Computed values

Calculations on substitutionally doped 2H-MoS₂ (P63/mmc, Ti on Mo, site fraction 12.5%, N_Ti = 2.3×10²¹ cm⁻³) (bulk layered crystal, periodic array of neutral dopants, at the undoped r2SCAN+rVV10 lattice) with r2SCAN on r2SCAN+rVV10 geometries (remark: not checked against measurements) yield a change in the Fermi level's distance below the VBM on including SOC (rigid bands of the undoped host holding as many holes) of 0.000 eV.

With r²SCAN, we obtain for CdTe (F-43m) at a substitutional In doping level of 2.3×10²⁰ cm⁻³ (Cd-site dopant fraction x = 1.56%) (periodic array of neutral dopants, at the undoped r2SCAN+rVV10 lattice) (remark: not checked against measurements) a spin-orbit-induced change in the band-filling energy E_F − E_c of the undoped host at equivalent rigid-band electron doping of 0.012 eV.

With r²SCAN, we obtain for Zr-doped In₂O₃ (Ia-3, 4.8×10²⁰ cm⁻³, 1.56% of In sites substituted) (periodic array of neutral dopants, site beside 6 O, at the undoped r2SCAN lattice, site symmetry 2) (remark: not checked against measurements; another form is close in energy, and other methods may prefer it) a spin-orbit-induced change in the band-filling energy E_F − E_c of the undoped host at equivalent rigid-band electron doping of -0.001 eV.

Calculations on In2O3 (Ia-3) with Ti on 1.56% of the In sites (4.8×10²⁰ cm⁻³) (periodic array of neutral dopants, site beside 6 O, at the undoped r2SCAN lattice, site symmetry 2) with r²SCAN (remark: not checked against measurements; another form is close in energy, and other methods may prefer it) yield a spin-orbit-induced change in the band-filling energy E_F − E_c of the undoped host at equivalent rigid-band electron doping of -0.001 eV.

Calculations on SiGe (F-43m) with Tl on 1.56% of the Si sites (3.7×10²⁰ cm⁻³) (ordered alloy, periodic array of neutral dopants, at the undoped r2SCAN lattice) with r²SCAN (remark: not checked against measurements) yield a change in the Fermi level's distance below the VBM on including SOC (rigid bands of the undoped host holding as many holes) of 0.053 eV.

With r²SCAN, we obtain for Si3Ge (P-4m2) with Ga on 0.521% of the Si sites (1.9×10²⁰ cm⁻³) (ordered alloy, periodic array of neutral dopants, site beside 2 Si and 2 Ge, at the undoped r2SCAN lattice, site symmetry mm2) (remark: not checked against measurements; another form is close in energy, and other methods may prefer it) a change in the Fermi level's distance below the VBM on including SOC (rigid bands of the undoped host holding as many holes) of 0.035 eV.

With r²SCAN, we obtain for Te-doped GaAlAs₂ (P-4m2, 1.4×10²¹ cm⁻³, 6.25% of As sites substituted) (ordered alloy, periodic array of neutral dopants, at the undoped r2SCAN lattice) (remark: not checked against measurements) a spin-orbit-induced change in the band-filling energy E_F − E_c of the undoped host at equivalent rigid-band electron doping of -0.001 eV.

With r²SCAN, we obtain for wurtzite CdSe (P63mc) with In on 1.39% of the Cd sites (2.4×10²⁰ cm⁻³) (periodic array of neutral dopants, at the undoped r2SCAN+rVV10 lattice) (remark: not checked against measurements) a spin-orbit-induced change in the band-filling energy E_F − E_c of the undoped host at equivalent rigid-band electron doping of 0.003 eV.